{"compound": "orthorhombic SrRu2Ga5", "space_group": "Immm, no. 71", "method": "DFT (r2SCAN)", "number of electrons in occupied 4d states per Ru atom": 7.6, "Ru 4d-band center vs. EF (occupied states) [eV]": -2.18, "number of electrons in occupied 4s states per Ga atom": 1.1, "Ga 4s-band center vs. EF (occupied states) [eV]": -6.40, "number of electrons in occupied 4p states per Ga atom": 2.0, "Ga 4p-band center vs. EF (occupied states) [eV]": -3.27}